According to r²SCAN+rVV10 with HSE06 band edges, Re substituting for Sb (Re_Sb) in rhombohedral antimony tritelluride (R-3m) (remark: an unsure finite-size correction; a lower state may be missing; a charge may not be stable; this method missed its lab check on levels) has a zero phonon line (hole capture at charge 0) of 0.27 eV, a relaxation energy (hole capture at charge 0) of 0.06 eV and an emission width at 300 K (hole capture at charge 0) of 0.14 eV.

At the PBEsol on r²SCAN geometries level, the recoil ejection of H2O from the surface of amorphous HfO2 with 6.7 OH per nm², then modified (added HCl: 0.8 per nm²) (kick along the outward normal to the group H2O as a whole, which has 1 O-Hf bond to the surface and whose O lies 0.73 Å below the highest atom, 1.19 nm² cell at 0 K) (remark: not checked against measurements; a learned potential made the glass) shows a frozen-atom removal energy (to take neutral H2O far away with every atom frozen) of 2.20 eV.

According to HSE06 on r²SCAN geometries, GaP (F-43m) with Zn on 3.12% of the Ga sites (7.7×10²⁰ cm⁻³) (periodic array of neutral dopants, at the undoped r2SCAN lattice, no spin-orbit coupling) (remark: not checked against measurements) has a Fermi level below the valence band edge (undoped host with as many holes in rigid bands) of 0.219 eV and a density of states at the Fermi level (undoped host with as many holes in rigid bands) of 5.4e+21 per eV per cm³.

At the LAK on r²SCAN geometries level, Ia-3 In2O3 with 4.8×10²⁰ Ge atoms/cm³ occupying 1.56% of the In positions (periodic array of neutral dopants, site beside 6 O, at the undoped r2SCAN lattice, site symmetry -3, no spin-orbit coupling) (remark: not checked against measurements; another form is close in energy, and other methods may prefer it) shows a shift of the valence band edge on doping (aligned at the host's cores) of -0.004 eV, a spectral weight kept by the valence band edge of 95 %, a share of the valence band edge on Ge of 0.0 %, a shift of the conduction band edge on doping (aligned at the host's cores) of -0.056 eV, a spectral weight kept by the conduction band edge of 99 % and a share of the conduction band edge on Ge of 1.2 %.